Computed values

* InP (F-43m), interstitial O at the P core of the 30° Shockley partial, Burgers vector 1/6⟨112⟩, line along ⟨110⟩, glide plane (111), core structure: glide set, with its core atoms paired along the line, one defect per 16.7 Å of line: HSE06 on r2SCAN geometries (remark: the same calculation in r2SCAN missed its lab check in Si) binding energy to the dislocation in charge state 0 (positive = attractive) 0.87 eV
* sp²-hybridized amorphous BN, reaction B-N + HBr → B-Br + H-N of one molecule with one B-N bond, avg. over 2 typical bond sites: r2SCAN+rVV10 (remark: barely checked against measurements; the glass is a bond-switching model; probably about 0.2 eV too low, to judge by coupled cluster on molecules; many such bonds gave no path; the molecule may have easier ways to react) energy of the transition state with respect to the separated reactants (free molecule and glass) 2.55 eV, activation energy E_a from the lowest-energy pre-reaction state at the bond 2.32 eV
* the aqueous oxidation of the Si-Si bond of Si(SiH3)(OH)2-SiH3 (a cluster model of silicon) by ClO⁻, 3 further explicit waters, etchant at 1 mol/L, one-step oxidation: B3LYP-D4/C-PCM (remark: this method missed its lab check; only the oxidant's O transfer was searched, and its Cl transfer may be much faster) Gibbs free energy increase at 25 °C between the two points that define the ωB97M-V barrier 47.3 kJ/mol
* Nb6 cluster on Ta(110), putative global minimum, unreacted with the surface: RPBE (remark: the same calculation in r2SCAN+rVV10 missed its lab check) binding energy per atom relative to isolated adatoms (positive = bound) 0.63 eV, dissociation energy for loss of one atom as an isolated adatom 0.80 eV, energy per atom relative to the bulk metal 0.31 eV, per-atom atomisation energy of the adsorbed cluster into gas-phase atoms, leaving the clean slab 6.08 eV, fragmentation energy into adsorbed clusters of 4 and 2 atoms 0.82 eV, fragmentation energy into adsorbed clusters of 3 and 3 atoms 0.94 eV